{"formula": "ZrGeTe4", "sg": "No. 36", "xc": "r2SCAN+rVV10", "mass-specific isochoric heat capacity at 298 K [J g⁻¹ K⁻¹]": 0.214}
{"formula": "BaInAsO", "sg": "No. 26", "xc": "r2SCAN+rVV10 and r2SCAN", "strongest infrared line wavenumber [cm^-1]": 300, "IR intensity of the most intense mode [km/mol]": 493, "sum of infrared (IR) band intensities [km/mol]": 1992, "highest polar LO phonon frequency [cm^-1]": 517}
{"formula": "Ga3VO7", "sg": "No. 160", "xc": "r²SCAN", "V–O nearest-neighbor distance [angstrom]": 1.66, "Ga–O nearest-neighbor distance [angstrom]": 1.86}
{"formula": "MnHfSnO6", "sg": "No. 102", "xc": "r2SCAN+U and HSE06", "remark": "signs depend on the cell's orientation", "piezoelectric stress coefficient e15 [C/m²]": 0.05, "piezoelectric stress coefficient e31 [C/m²]": 0.11, "piezoelectric stress coefficient e33 [C/m²]": -0.13}